PtGa<sub>2</sub>/GaN(0001) / r²SCAN / interface energy: 1.48 J/m²
Ni<sub>2</sub>Si/4H-SiC(0001) / r²SCAN / interface energy: 1.92 J/m²
PdSn<sub>4</sub>/ZnS(110) / r²SCAN / interface energy: 0.76 J/m²
RuB<sub>2</sub>/ZnO(10-10) / r²SCAN / interface energy: 1.65 J/m²
YB<sub>12</sub>/AlN(000-1) / r²SCAN / interface energy: 1.95 J/m²
Zr<sub>2</sub>Ga/c-BN(110) / r²SCAN / interface energy: 2.18 J/m²
Zr<sub>5</sub>Si<sub>3</sub>/Si(100), with segregated Cl / r²SCAN / interface energy: 0.67 J/m²
V<sub>2</sub>AlC/AlGaN<sub>2</sub>(0001) / r²SCAN / interface energy: -0.02 J/m²
NiGa on ZnS(110) / r²SCAN / interface energy: 1.17 J/m²
Zr/Ga<sub>2</sub>AsP(001) / r²SCAN / interface energy: -1.90 J/m²
NbIr<sub>3</sub>/CdSe(000-1) / r²SCAN / interface energy: 1.62 J/m²
WNi<sub>4</sub>/GaN(10-10) / r²SCAN / interface energy: 2.49 J/m²